polar o-ZrO$_{2}$ with 6.25% of the cations replaced by Sc and 1.56% of the O sites left vacant as compensation, clamped to the polar phase's (001) plane at -1% biaxial strain, in its own lowest orientation, one quasi-random Zr30Sc2O63 cell / r2SCAN+rVV10 / effective coordination number of Sc: 6.3 / mean bond length of Sc: 2.131 Å / effective coordination number of Zr: 6.7 / mean bond length of Zr: 2.135 Å / effective coordination number of O: 3.4 / mean bond length of O: 2.134 Å
Sc-doped antipolar orthorhombic Pbca Hf$_{0.5}$Zr$_{0.5}$O$_{2}$ with 6.25% Sc on the cation sites and 1.56% charge-compensating O vacancies on the O sites, clamped to the polar phase's (001) plane at +3% biaxial strain, in its own lowest orientation, one quasi-random Hf15Zr15Sc2O63 cell / r2SCAN+rVV10 / effective coordination number of Sc: 6.2 / mean bond length of Sc: 2.167 Å / effective coordination number of Hf: 6.7 / mean bond length of Hf: 2.151 Å / effective coordination number of Zr: 6.6 / mean bond length of Zr: 2.163 Å